DFT results

We ran rev-vdW-DF2 on HCl adsorbed on the Ru(0001) surface precovered with 9.8 × 10^14 O atoms/cm² (lateral cell area: 1.02 nm²) and found that its net Bader charge on the adsorbate is 0.12 e, its work function change on adsorption is -0.48 eV and its highest harmonic wavenumber of the adsorbate is 2488 cm-1.
When CH$_3$ on Al/Sc-terminated Al$_3$Sc(111) with 4.3 preadsorbed N(CH$_3$)$_2$ per nm² (lateral cell area: 1.16 nm²) is calculated with rev-vdW-DF2, the net Bader charge on the adsorbate is -0.75 e, the work function change on adsorption is 0.13 eV and the highest harmonic wavenumber of the adsorbate is 2992 cm-1.
We ran rev-vdW-DF2 on atomic B on B-precovered Mo(321) (16.2 B/nm²) (lateral cell area: 1.11 nm²) (remark: the search may have missed a lower arrangement of the layer) and found that its net Bader charge on the adsorbate is -0.14 e, its work function change on adsorption is 0.06 eV and its highest harmonic wavenumber of the adsorbate is 891 cm-1.